crystal & case & theory & deformation energy of the surface [eV] & adsorbate strain energy (distortion/interaction analysis) [eV] & interaction energy between the distorted adsorbate and distorted surface [eV] & adsorption energy contribution from nonlocal vdW correlation [eV] & ΔZPE of adsorption [eV] & maximum harmonic frequency of the adsorbate [cm⁻¹] \\
\hline
MoOCl₄ adsorbed on the α-quartz SiO₂ (0001) surface (9.7 geminal silanols nm⁻²) & coverage 0.70 per nm², intact & r²SCAN+rVV10 & 0.27 & 0.18 & -1.25 & -0.41 & 0.02 & 1050 \\